## orthorhombic Sr6Mn3FeO14 in Amm2
r2SCAN+U results
spin polarisation of the current: 100 %

## monoclinic Rb2SrCu3F12 in C2/m
r2SCAN results
spin polarisation of the current: -62 %

## RbAmO2 in P63/mmc
r2SCAN results
spin polarisation of the current: 100 %

## triclinic Rb5Np2F12 in P-1
r2SCAN+U results
spin polarisation of the current: 100 %

## rhombohedral Rb3PaU3S8 in R-3m
r2SCAN+rVV10 results
spin polarisation of the current: 100 %

## tetragonal K2CrI4 in I4/mmm
r2SCAN+U+rVV10 results
spin polarisation of the current: 100 %

## triclinic Ba4Al3TiO4(PO4)4F4 in P-1
r2SCAN results
spin polarisation of the current: -100 %

## trigonal Cs2LiNiBr6 in P-3m1
r2SCAN+U+rVV10 results
spin polarisation of the current: 99 %

## orthorhombic RbMnThS3 in Cmcm
r2SCAN+rVV10 results
spin polarisation of the current: -100 %

## monoclinic Rb3TlNp2Te6 in C2/m
r2SCAN+rVV10 results
spin polarisation of the current: 87 %

## monoclinic EuTc(PO4)2 in C2/m
r2SCAN results
spin polarisation of the current: 100 %

## monoclinic Sc3BrCl7 in Cm
r2SCAN+rVV10 results
spin polarisation of the current: 100 %

## monoclinic CsV2Br6 in C2/m
r2SCAN+U+rVV10 results
spin polarisation of the current: 100 %

## trigonal LiPu2Br6 in P-31m
r2SCAN+rVV10 results
spin polarisation of the current: 100 %

## trigonal MgNbTeO6 in P-31c
r2SCAN results
spin polarisation of the current: -43 %

## Sr4SnRuO8 in P4/mmm
r2SCAN results
spin polarisation of the current: -73 %

## tetragonal Sr3Ru2O7
r2SCAN results
spin polarisation of the current: -71 %

## triclinic Sr2La2MgRu3O12 in P1
r2SCAN results
spin polarisation of the current: -100 %

## triclinic MgV6O15 in P1
r2SCAN+U results
spin polarisation of the current: -3 %

## rhombohedral TiTa4S10 in R3m
r2SCAN+rVV10 results
spin polarisation of the current: 20 %

## Sr11Mg2Si10 in C2/m
r2SCAN results
spin polarisation of the current: -3 %

## Pu2Br5 in P21/m
r2SCAN+rVV10 results
spin polarisation of the current: 100 %

## Sr2RhO4 in I41/acd
r2SCAN results
spin polarisation of the current: -100 %

## tetragonal CrSnO4 in I-4m2
r2SCAN+U results
spin polarisation of the current: 100 %

## KNp2Se6 in Immm
r2SCAN+rVV10 results
spin polarisation of the current: 100 %

## LuU4O4S5 in I4/mmm
r2SCAN results
spin polarisation of the current: 50 %

## La4Co3O10 in Fmm2
r2SCAN+U results
spin polarisation of the current: 100 %

## KLiUSe3 in P21/m
r2SCAN+rVV10 results
spin polarisation of the current: 100 %

## Cs3NaU2Se6 in C2/m
r2SCAN+rVV10 results
spin polarisation of the current: 100 %

## rhombohedral Li5Ce3S8 in R-3m
r2SCAN results
spin polarisation of the current: 100 %

## Rb3Tl2US6 in C2/m
r2SCAN+rVV10 results
spin polarisation of the current: -72 %

## rhombohedral Ca4IrO6 in R-3c
r2SCAN results
spin polarisation of the current: -100 %